Simulation summary

According to PBEsol+SOC, Ni substituting for V in scheelite-type YVO4 (I41/a) (25% Ni) (remark: doubtful: the run may have ended in a false, metastable or unconverged electronic or spin state) has a total spin moment per cell of 2.973 Bohr magnetons, a highest spin moment of any atom of 1.324 Bohr magnetons and a largest orbital moment magnitude on any atom of 0.014 Bohr magnetons.